compound  symmetry  method  remark  result
2H-molybdenum disulfide  P6_3/mmc  r2SCAN + spin-orbit coupling  The undoped crystal's own electrons and holes change the coefficient by 10 μV/K or more up to 10¹⁸ per cm³ at 900 K, and the second set's often at heavier doping and lower temperature too. Those values hang on the gap, and on giving electrons and holes the same relaxation time. r2SCAN usually makes a gap too narrow. HSE06 gives these bands a gap of 1.42 eV  undoped Seebeck coefficient with scattering by density of states (600 K) 724 μV/K; undoped Seebeck coefficient with scattering by density of states (900 K) 514 μV/K
antiperovskite AlSc3C  Pm-3m  r2SCAN + spin-orbit coupling  The undoped crystal's own electrons and holes change the coefficient by 10 μV/K or more up to 10²⁰ per cm³ at 300 K, up to 10²¹ at 600 K and up to 10²¹ at 900 K, and the second set's often at heavier doping and lower temperature too. Those values, of which some even have their sign reversed, hang on the overlap, and on giving electrons and holes the same relaxation time. r2SCAN can close a real gap. HSE06 gives these bands no gap  undoped Seebeck coefficient with scattering by density of states (300 K) 10 μV/K; undoped Seebeck coefficient with scattering by density of states (600 K) 0 μV/K; undoped Seebeck coefficient with scattering by density of states (900 K) -14 μV/K
Ga2S3  R-3m  r2SCAN + spin-orbit coupling  The undoped crystal's own electrons and holes change the coefficient by 10 μV/K or more up to 10¹⁹ per cm³ at 600 K and up to 10²⁰ at 900 K, and the second set's often at heavier doping and lower temperature too. Those values, of which some even have their sign reversed, hang on the gap, and on giving electrons and holes the same relaxation time. r2SCAN usually makes a gap too narrow. HSE06 gives these bands a gap of 1.01 eV  undoped Seebeck coefficient with scattering by density of states (300 K) -865 μV/K; undoped Seebeck coefficient with scattering by density of states (600 K) -447 μV/K; undoped Seebeck coefficient with scattering by density of states (900 K) -308 μV/K
orthorhombic ordered W0.5Mo0.5S2  Cmm2  r2SCAN + spin-orbit coupling  The undoped crystal's own electrons and holes change the coefficient by 10 μV/K or more up to 10¹⁸ per cm³ at 900 K, and the second set's often at heavier doping and lower temperature too. Those values hang on the gap, and on giving electrons and holes the same relaxation time. r2SCAN usually makes a gap too narrow. HSE06 gives these bands a gap of 1.49 eV  undoped Seebeck coefficient with scattering by density of states (600 K) 507 μV/K; undoped Seebeck coefficient with scattering by density of states (900 K) 438 μV/K
Ba2CdAs2  Cmc21  HSE06 + spin-orbit coupling  -  undoped Seebeck coefficient with scattering by density of states (600 K) -812 μV/K; undoped Seebeck coefficient with scattering by density of states (900 K) -559 μV/K
WMo2Se6  P3m1  r2SCAN + spin-orbit coupling  The undoped crystal's own electrons and holes change the coefficient by 10 μV/K or more up to 10¹⁸ per cm³ at 900 K, and the second set's often at heavier doping and lower temperature too. Those values hang on the gap, and on giving electrons and holes the same relaxation time. r2SCAN usually makes a gap too narrow. HSE06 gives these bands a gap of 1.31 eV  undoped Seebeck coefficient with scattering by density of states (600 K) 533 μV/K; undoped Seebeck coefficient with scattering by density of states (900 K) 393 μV/K
Pd3P2Se6S2  P-3m1  r2SCAN + spin-orbit coupling  The undoped crystal's own electrons and holes change the coefficient by 10 μV/K or more up to 10¹⁸ per cm³ at 900 K, and the second set's often at heavier doping and lower temperature too. Those values hang on the gap, and on giving electrons and holes the same relaxation time. r2SCAN usually makes a gap too narrow. HSE06 gives these bands a gap of 2.07 eV  undoped Seebeck coefficient with scattering by density of states (900 K) -706 μV/K
TiGeTe6  C2/m  HSE06 + spin-orbit coupling  -  undoped Seebeck coefficient with scattering by density of states (300 K) -336 μV/K; undoped Seebeck coefficient with scattering by density of states (600 K) -63 μV/K; undoped Seebeck coefficient with scattering by density of states (900 K) 19 μV/K
tetragonal Pt4TiHf2Sb4  I-42m  r2SCAN + spin-orbit coupling  The undoped crystal's own electrons and holes change the coefficient by 10 μV/K or more up to 10¹⁸ per cm³ at 900 K, and the second set's often at heavier doping and lower temperature too. Those values hang on the gap, and on giving electrons and holes the same relaxation time. HSE06 gives these bands a gap of 1.19 eV  undoped Seebeck coefficient with scattering by density of states (600 K) -577 μV/K; undoped Seebeck coefficient with scattering by density of states (900 K) -273 μV/K
stibnite antimony trisulfide  -  HSE06 + spin-orbit coupling  -  undoped Seebeck coefficient with scattering by density of states (900 K) -592 μV/K
orthorhombic RuNbP  Pnma  HSE06 + spin-orbit coupling  -  undoped Seebeck coefficient with scattering by density of states (300 K) -6 μV/K; undoped Seebeck coefficient with scattering by density of states (600 K) -11 μV/K; undoped Seebeck coefficient with scattering by density of states (900 K) -9 μV/K
hexagonal hafnium disulfide  P6_3/mmc  r2SCAN + spin-orbit coupling  The undoped crystal's own electrons and holes change the coefficient by 10 μV/K or more up to 10¹⁸ per cm³ at 900 K, and the second set's often at heavier doping and lower temperature too. Those values hang on the gap, and on giving electrons and holes the same relaxation time. r2SCAN usually makes a gap too narrow. HSE06 gives these bands a gap of 1.82 eV  undoped Seebeck coefficient with scattering by density of states (900 K) -367 μV/K
monoclinic ZrCu2Se2S  C2/m  r2SCAN + spin-orbit coupling  The undoped crystal's own electrons and holes change the coefficient by 10 μV/K or more up to 10¹⁸ per cm³ at 600 K and up to 10¹⁹ at 900 K, and the second set's often at heavier doping and lower temperature too. Those values, of which some even have their sign reversed, hang on the gap, and on giving electrons and holes the same relaxation time. r2SCAN usually makes a gap too narrow. HSE06 gives these bands a gap of 1.15 eV  undoped Seebeck coefficient with scattering by density of states (300 K) 322 μV/K; undoped Seebeck coefficient with scattering by density of states (600 K) -57 μV/K; undoped Seebeck coefficient with scattering by density of states (900 K) -145 μV/K
trigonal SnHgS  P3m1  r2SCAN + spin-orbit coupling  The undoped crystal's own electrons and holes change the coefficient by 10 μV/K or more up to 10¹⁹ per cm³ at 600 K and up to 10¹⁹ at 900 K, and the second set's often at heavier doping and lower temperature too. Those values, of which some even have their sign reversed, hang on the gap, and on giving electrons and holes the same relaxation time. r2SCAN usually makes a gap too narrow. HSE06 gives these bands a gap of 0.62 eV  undoped Seebeck coefficient with scattering by density of states (300 K) -417 μV/K; undoped Seebeck coefficient with scattering by density of states (600 K) -196 μV/K; undoped Seebeck coefficient with scattering by density of states (900 K) -118 μV/K
triclinic InSe3  P1  r2SCAN + spin-orbit coupling  The undoped crystal's own electrons and holes change the coefficient by 10 μV/K or more up to 10¹⁹ per cm³ at 900 K, and the second set's often at heavier doping and lower temperature too. Those values, of which some even have their sign reversed, hang on the gap, and on giving electrons and holes the same relaxation time. r2SCAN usually makes a gap too narrow. HSE06 gives these bands a gap of 1.37 eV  undoped Seebeck coefficient with scattering by density of states (600 K) -720 μV/K; undoped Seebeck coefficient with scattering by density of states (900 K) -482 μV/K
HfS3  Cmcm  r2SCAN + spin-orbit coupling  The undoped crystal's own electrons and holes change the coefficient by 10 μV/K or more up to 10¹⁸ per cm³ at 900 K, and the second set's often at heavier doping and lower temperature too. Those values hang on the gap, and on giving electrons and holes the same relaxation time. r2SCAN usually makes a gap too narrow. HSE06 gives these bands a gap of 1.79 eV  undoped Seebeck coefficient with scattering by density of states (600 K) -740 μV/K; undoped Seebeck coefficient with scattering by density of states (900 K) -579 μV/K
orthorhombic SnScSe3  Cmc2_1  r2SCAN + spin-orbit coupling  The undoped crystal's own electrons and holes change the coefficient by 10 μV/K or more up to 10²¹ per cm³ at 300 K, up to 10²¹ at 600 K and up to 10²¹ at 900 K, and the second set's often at heavier doping and lower temperature too. Those values, of which some even have their sign reversed, hang on the overlap, and on giving electrons and holes the same relaxation time. r2SCAN can close a real gap. HSE06 gives these bands no gap  undoped Seebeck coefficient with scattering by density of states (300 K) -1 μV/K; undoped Seebeck coefficient with scattering by density of states (600 K) -2 μV/K; undoped Seebeck coefficient with scattering by density of states (900 K) -5 μV/K
monoclinic Ta2TiMg2N6  C2/m  HSE06 + spin-orbit coupling  -  undoped Seebeck coefficient with scattering by density of states (900 K) -244 μV/K
trigonal Bi4GeSe7  P-3m1  HSE06 + spin-orbit coupling  -  undoped Seebeck coefficient with scattering by density of states (300 K) -216 μV/K; undoped Seebeck coefficient with scattering by density of states (600 K) -170 μV/K; undoped Seebeck coefficient with scattering by density of states (900 K) -140 μV/K
cubic RhPSe  P2_13  HSE06 + spin-orbit coupling  -  undoped Seebeck coefficient with scattering by density of states (900 K) 918 μV/K
tetragonal BeGeSb2  I-42d  r2SCAN + spin-orbit coupling  The undoped crystal's own electrons and holes change the coefficient by 10 μV/K or more up to 10¹⁹ per cm³ at 300 K, up to 10¹⁹ at 600 K and up to 10²⁰ at 900 K, and the second set's often at heavier doping and lower temperature too. Those values hang on the gap, and on giving electrons and holes the same relaxation time. r2SCAN usually makes a gap too narrow. HSE06 gives these bands a gap of 0.36 eV  undoped Seebeck coefficient with scattering by density of states (300 K) 42 μV/K; undoped Seebeck coefficient with scattering by density of states (600 K) 35 μV/K; undoped Seebeck coefficient with scattering by density of states (900 K) 34 μV/K
SrAu2P4  Fddd  HSE06 + spin-orbit coupling  -  undoped Seebeck coefficient with scattering by density of states (300 K) -252 μV/K; undoped Seebeck coefficient with scattering by density of states (600 K) 58 μV/K; undoped Seebeck coefficient with scattering by density of states (900 K) 142 μV/K
antiperovskite Sr3PbO  Pm-3m  r2SCAN + spin-orbit coupling  The undoped crystal's own electrons and holes change the coefficient by 10 μV/K or more up to 10¹⁹ per cm³ at 300 K, up to 10¹⁹ at 600 K and up to 10²⁰ at 900 K, and the second set's often at heavier doping and lower temperature too. Those values hang on the gap, and on giving electrons and holes the same relaxation time. r2SCAN usually makes a gap too narrow. HSE06 gives these bands a gap of 0.02 eV  undoped Seebeck coefficient with scattering by density of states (300 K) 17 μV/K; undoped Seebeck coefficient with scattering by density of states (600 K) 49 μV/K; undoped Seebeck coefficient with scattering by density of states (900 K) 56 μV/K
rhombohedral bismuth triiodide  -  r2SCAN + spin-orbit coupling  -  undoped Seebeck coefficient with scattering by density of states (900 K) -799 μV/K